B3LYP-D4/C-PCM with 12 explicit outer waters predicts that aqueous [Zr(NH3)(OH)2(H2O)5]²⁺ (dodecahedral, singlet) has an avg. d(Zr–NH3) of 2.373 angstrom, a d_avg(Zr–OH) of 2.046 angstrom, a mean zirconium–oxygen distance for inner-sphere water ligands of 2.336 angstrom, a number of hydrogen bonds donated to outer-sphere water molecules of 10 and a total number of HBs accepted from the outer solvating waters of 5.